Calculated properties

vacancy-compensated Y-doped Pca2₁ Hf0.5Zr0.5O2, Y on 6.25% of cation sites and vacancies on 1.56% of O sites ((111) film at +2% biaxial strain, one quasi-random Hf15Zr15Y2O63 cell, uniform polarization reversal with oxygen crossing the cation planes, through Pbcm) was studied in r2SCAN (remark: not checked against measurements), where its polarization switching barrier equals 169.9 meV per formula unit, its energy offset of the reversed-polarization state from the starting state, without dopant migration equals -2.7 meV per formula unit and its P_sp (half the switching charge along c) equals 71.5 μC/cm2.
Within LDA, Ti-substituted Pca2₁ Hf0.5Zr0.5O2, 6.25% of cation sites ((111) film at 0% biaxial strain, one quasi-random Hf15Zr15Ti2O64 cell, uniform polarization reversal with oxygen crossing the cation planes, through Pbcm) (remark: not checked against measurements) is found to have a polarization switching barrier of 137.9 meV per formula unit, an energy offset of the reversed-polarization state from the starting state, without dopant migration of 0.1 meV per formula unit and a P_sp (half the switching charge along c) of 67.0 μC/cm2.
vacancy-compensated Mg-doped Pca2₁ HfO2, Mg on 3.12% of cation sites and vacancies on 1.56% of O sites ((001) film at -1% biaxial strain, one quasi-random Hf31MgO63 cell, uniform polarization reversal through the tetragonal structure) was studied in LDA (remark: not checked against measurements), where its polarization switching barrier equals 63.7 meV per formula unit, its energy offset of the reversed-polarization state from the starting state, without dopant migration equals 9.9 meV per formula unit and its P_sp (half the switching charge along c) equals 55.3 μC/cm2.
Within r2SCAN, polar orthorhombic (Pca21) ZrO2 with Sn on 3.12% of the cation sites (stress-free, one quasi-random Zr31SnO64 cell, uniform polarization reversal with the polar and spacer layers swapping roles) (remark: not checked against measurements; another path to the same state is lower) is found to have a polarization switching barrier of 67.2 meV per formula unit.
Within PBEsol, polar orthorhombic (Pca21) Hf0.5Zr0.5O2 with Nb on 12.5% of the cation sites and compensating vacancies on 3.12% of the cation sites (stress-free, one quasi-random Zr14Hf13Nb4O64 cell, uniform polarization reversal through the tetragonal structure) (remark: not checked against measurements; the band's highest image may be no saddle; the tetragonal structure is no minimum here, so the path may pass by others) is found to have a polarization switching barrier of 55.5 meV per formula unit.
wurtzite GaN doped with 4.17% Er on the cation sites (stress-free, one quasi-random Ga46Er2N48 cell, uniform polarization reversal through the layered hexagonal structure) was studied in PBEsol (remark: not checked against measurements), where its polarization switching barrier equals 432.2 meV per formula unit, its energy offset of the reversed-polarization state from the starting state, without dopant migration equals 0.0 meV per formula unit and its P_sp (half the switching charge along c) equals 131.1 μC/cm2.
Within LDA, wurtzite Al0.67Sc0.33N with La on 16.7% of the cation sites ((0001) film at +1% biaxial strain, one quasi-random Al24Sc16La8N48 cell, uniform polarization reversal through the layered hexagonal structure) (remark: not checked against measurements) is found to have a polarization switching barrier of 177.2 meV per formula unit, an energy offset of the reversed-polarization state from the starting state, without dopant migration of 4.7 meV per formula unit and a P_sp (half the switching charge along c) of 87.8 μC/cm2.
Within r²SCAN+rVV10, vacancy-compensated Al-doped Pca2₁ Hf0.5Zr0.5O2, Al on 6.25% of cation sites and vacancies on 1.56% of O sites ((111) film at +2% biaxial strain, one quasi-random Hf15Zr15Al2O63 cell, uniform polarization reversal with oxygen crossing the cation planes, through Pbcm) (remark: not checked against measurements) is found to have a polarization switching barrier of 159.3 meV per formula unit, an energy offset of the reversed-polarization state from the starting state, without dopant migration of 13.9 meV per formula unit, a P_sp (half the switching charge along c) of 80.1 μC/cm2 and an out-of-plane P_s of 45.6 μC/cm2.
Within PBEsol, wurtzite GaN with Mg on 16.7% of the cation sites and Zr on 16.7% of the cation sites (stress-free, one quasi-random Ga32Mg8Zr8N48 cell, lowest unconstrained path found for polarization reversal in 48 formula units) (remark: not checked against measurements) is found to have a polarization switching barrier of 84.2 meV per formula unit.
Within HSE06 on r²SCAN+rVV10 geometries, orthorhombic Pca2₁ Hf0.5Zr0.5O2 ((111) film at +3% biaxial strain, one quasi-random Hf16Zr16O64 cell, uniform polarization reversal with the polar and spacer layers swapping roles) (remark: not checked against measurements; may be too low, as this method's own top may lie elsewhere; another path to the same state is lower) is found to have a polarization switching barrier of 14.3 meV per formula unit.
Within HSE06 on r²SCAN+rVV10 geometries, wurtzite ZnO doped with 16.7% Cd on the cation sites (stress-free, one quasi-random Zn40Cd8O48 cell, lowest unconstrained path found for polarization reversal in 48 formula units) (remark: not checked against measurements) is found to have a polarization switching barrier of 50.5 meV per formula unit.
Within PBEsol, vacancy-compensated Ca-doped Pca2₁ ZrO2, Ca on 3.12% of cation sites and vacancies on 1.56% of O sites ((001) film at +1% biaxial strain, one quasi-random Zr31CaO63 cell, uniform polarization reversal through the tetragonal structure) (remark: not checked against measurements) is found to have a polarization switching barrier of 33.4 meV per formula unit, an energy offset of the reversed-polarization state from the starting state, without dopant migration of 11.1 meV per formula unit and a P_sp (half the switching charge along c) of 46.2 μC/cm2.
polar orthorhombic (Pca21) HfO2 ((011) film at +3% biaxial strain, uniform polarization reversal through the tetragonal structure) was studied in LDA (remark: not checked against measurements; the tetragonal structure is distorted), where its polarization switching barrier equals 67.6 meV per formula unit and its P_sp (half the switching charge along c) equals 49.1 μC/cm2.
Within r2SCAN, polar orthorhombic (Pca21) Hf0.5Zr0.5O2 with Sc on 6.25% of the cation sites and Ta on 6.25% of the cation sites (stress-free, one quasi-random Hf14Zr14Sc2Ta2O64 cell, uniform polarization reversal through the tetragonal structure) (remark: not checked against measurements) is found to have a polarization switching barrier of 61.4 meV per formula unit, an energy offset of the reversed-polarization state from the starting state, without dopant migration of -1.1 meV per formula unit and a P_sp (half the switching charge along c) of 52.1 μC/cm2.
Within PBEsol, wurtzite AlN (stress-free, lowest unconstrained path found for polarization reversal in 48 formula units) (remark: not checked against measurements) is found to have a polarization switching barrier of 92.5 meV per formula unit.
wurtzite Al0.67Sc0.33N in which Be replaces 4.17% of the cations and O replaces 4.17% of the anions (stress-free, one quasi-random Al30Sc16Be2N46O2 cell, uniform polarization reversal through the layered hexagonal structure) was studied in HSE06 on r²SCAN+rVV10 geometries (remark: not checked against measurements), where its polarization switching barrier equals 90.9 meV per formula unit.
polar orthorhombic (space group No. 29) HfO2 with Sn on 6.25% of cation sites and uncompensated V_O on 1.56% of the O sublattice (stress-free, one quasi-random Hf30Sn2O63 cell, lowest unconstrained path found for polarization reversal in 32 formula units) was studied in HSE06 on r²SCAN+rVV10 geometries (remark: not checked against measurements; the path passes a structure below both polar states; the saddle is unconfirmed; a path that begins at a vacancy wasn't tried), where its polarization switching barrier equals 76.3 meV per formula unit.
Within r²SCAN+rVV10, vacancy-compensated Mg-doped Pca2₁ ZrO2, Mg on 9.38% of cation sites and vacancies on 4.69% of O sites (stress-free, one quasi-random Zr29Mg3O61 cell, uniform polarization reversal through the tetragonal structure) (remark: not checked against measurements; a more distorted form of the stress-free polar phase is lower; probably an upper bound) is found to have a polarization switching barrier of 17.1 meV per formula unit.
Within r²SCAN+rVV10, polar orthorhombic (Pca21) Hf0.5Zr0.5O2 with Y on 12.5% of the cation sites and Nb on 12.5% of the cation sites (stress-free, one quasi-random Hf12Zr12Y4Nb4O64 cell, uniform polarization reversal with oxygen crossing the cation planes, through Pbcm) (remark: not checked against measurements) is found to have a polarization switching barrier of 127.5 meV per formula unit, an energy offset of the reversed-polarization state from the starting state, without dopant migration of 0.6 meV per formula unit and a P_sp (half the switching charge along c) of 67.0 μC/cm2.
Within r2SCAN, wurtzite Al0.75Sc0.25N doped with 12.5% La on the cation sites (stress-free, one quasi-random Al30Sc12La6N48 cell, lowest unconstrained path found for polarization reversal in 48 formula units) (remark: not checked against measurements) is found to have a polarization switching barrier of 39.7 meV per formula unit.
polar orthorhombic (Pca21) ZrO2 with Ti on 6.25% of the cation sites ((111) film at 0% biaxial strain, one quasi-random Zr30Ti2O64 cell, uniform polarization reversal with oxygen crossing the cation planes, through Pbcm) was studied in PBEsol (remark: not checked against measurements), where its polarization switching barrier equals 124.6 meV per formula unit, its energy offset of the reversed-polarization state from the starting state, without dopant migration equals 0.2 meV per formula unit and its P_sp (half the switching charge along c) equals 67.8 μC/cm2.
polar orthorhombic (Pca21) ZrO2 with Ga on 6.25% of the cation sites and Nb on 6.25% of the cation sites (stress-free, one quasi-random Zr28Ga2Nb2O64 cell, uniform polarization reversal through the tetragonal structure) was studied in r2SCAN (remark: not checked against measurements), where its polarization switching barrier equals 18.0 meV per formula unit, its energy offset of the reversed-polarization state from the starting state, without dopant migration equals 3.1 meV per formula unit and its P_sp (half the switching charge along c) equals 45.6 μC/cm2.
polar orthorhombic (Pca21) Hf0.5Zr0.5O2 with S on 3.12% of the anion sites (stress-free, one quasi-random Hf16Zr16O62S2 cell, uniform polarization reversal with the polar and spacer layers swapping roles) was studied in r²SCAN+rVV10 (remark: not checked against measurements), where its polarization switching barrier equals 89.9 meV per formula unit, its energy offset of the reversed-polarization state from the starting state, without dopant migration equals 41.7 meV per formula unit and its P_sp (half the switching charge along c) equals 55.2 μC/cm2.
vacancy-compensated Ba-doped Pca2₁ ZrO2, Ba on 3.12% of cation sites and vacancies on 1.56% of O sites ((001) film at -2% biaxial strain, one quasi-random Zr31BaO63 cell, uniform polarization reversal with the polar and spacer layers swapping roles) was studied in HSE06 on r²SCAN+rVV10 geometries (remark: not checked against measurements), where its polarization switching barrier equals 58.8 meV per formula unit.
vacancy-compensated Sc-doped Pca2₁ ZrO2, Sc on 6.25% of cation sites and vacancies on 1.56% of O sites ((001) film at -1% biaxial strain, one quasi-random Zr30Sc2O63 cell, uniform polarization reversal with oxygen crossing the cation planes, through Pbcm) was studied in PBEsol (remark: not checked against measurements), where its polarization switching barrier equals 133.8 meV per formula unit, its energy offset of the reversed-polarization state from the starting state, without dopant migration equals 1.4 meV per formula unit and its P_sp (half the switching charge along c) equals 65.6 μC/cm2.
wurtzite GaN doped with 16.7% Er on the cation sites (stress-free, one quasi-random Ga40Er8N48 cell, uniform polarization reversal through the layered hexagonal structure) was studied in r²SCAN+rVV10 (remark: not checked against measurements), where its polarization switching barrier equals 358.7 meV per formula unit, its energy offset of the reversed-polarization state from the starting state, without dopant migration equals 2.5 meV per formula unit and its P_sp (half the switching charge along c) equals 121.6 μC/cm2.
vacancy-compensated Y-doped Pca2₁ ZrO2, Y on 6.25% of cation sites and vacancies on 1.56% of O sites ((111) film at +1% biaxial strain, one quasi-random Zr30Y2O63 cell, uniform polarization reversal through the tetragonal structure) was studied in LDA (remark: not checked against measurements), where its polarization switching barrier equals 25.0 meV per formula unit, its energy offset of the reversed-polarization state from the starting state, without dopant migration equals 11.7 meV per formula unit and its P_sp (half the switching charge along c) equals 48.1 μC/cm2.
vacancy-compensated Ca-doped Pca2₁ Hf0.5Zr0.5O2, Ca on 3.12% of cation sites and vacancies on 1.56% of O sites ((111) film at -1% biaxial strain, one quasi-random Zr16Hf15CaO63 cell, uniform polarization reversal with the polar and spacer layers swapping roles) was studied in r²SCAN+rVV10 (remark: not checked against measurements), where its polarization switching barrier equals 53.8 meV per formula unit, its energy offset of the reversed-polarization state from the starting state, without dopant migration equals 21.6 meV per formula unit, its P_sp (half the switching charge along c) equals 51.1 μC/cm2 and its out-of-plane P_s equals 30.1 μC/cm2.
wurtzite AlN doped with 16.7% B on the cation sites ((0001) film at -3% biaxial strain, one quasi-random Al40B8N48 cell, lowest unconstrained path found for polarization reversal in 48 formula units) was studied in HSE06 on r²SCAN+rVV10 geometries (remark: not checked against measurements), where its polarization switching barrier equals 80.0 meV per formula unit.
Ge-substituted Pca2₁ ZrO2, 6.25% of cation sites (stress-free, one quasi-random Zr30Ge2O64 cell, uniform polarization reversal with oxygen crossing the cation planes, through Pbcm) was studied in LDA (remark: not checked against measurements), where its polarization switching barrier equals 134.9 meV per formula unit, its energy offset of the reversed-polarization state from the starting state, without dopant migration equals 0.3 meV per formula unit and its P_sp (half the switching charge along c) equals 75.2 μC/cm2.
Within PBEsol, charge-compensated wurtzite Al0.83Sc0.17N with 2.08% of the cation sites and 2.08% of the N sites vacant (stress-free, one quasi-random Al39Sc8N47 cell, uniform polarization reversal through the layered hexagonal structure) (remark: not checked against measurements) is found to have a polarization switching barrier of 87.3 meV per formula unit and an energy offset of the reversed-polarization state from the starting state, without dopant migration of 2.0 meV per formula unit.
wz-GaN with Ge and compensating vacancies on 18.8% and 6.25% of the cation lattice sites, respectively (stress-free, one quasi-random Ga36Ge9N48 cell, lowest unconstrained path found for polarization reversal in 48 formula units) was studied in HSE06 on r²SCAN+rVV10 geometries (remark: not checked against measurements), where its polarization switching barrier equals 85.9 meV per formula unit.